DFT results

rev-vdW-DF2 predicts that SnSSe (P6$_3$mc) has a mean electron mass of 0.31 electron masses.
GLLB-SC predicts that SnGe$_5$N$_8$ (F$\bar{4}$3m) has a mean electron mass of 0.19 electron masses.
DFT (r2SCAN) predicts that ScB$_2$YN$_4$ (Pmm2) has a mean electron mass of 0.55 electron masses.
DFT (PBEsol) predicts that In$_2$Al$_3$As$_4$Sb (Imm2) (on the lattice of Ga2Al3As4Sb) has a mean electron mass of 0.20 electron masses.